{"formula": "amorphous InGaZnO4", "case": "O atom (bonded to 2 In and 1 Zn; 3.39 Å from the defect) at an O vacancy holding one H (charge -1; as H on metal; the missing O was bonded to 3 In; nearest metals In at 1.9 Å, In at 2.0 Å, In at 2.2 Å, Zn at 3.0 Å and In at 3.1 Å)", "xc": "r2SCAN", "remark": "such values missed their lab check; a learned potential made the glass; it may ionize in a larger cell; metals trap two of the electrons, and in HSE06 such forms are almost never as stable as charge +1", "¹⁷O C_Q [MHz]": 3.46, "asymmetry ηQ of the quadrupole coupling tensor": 0.23}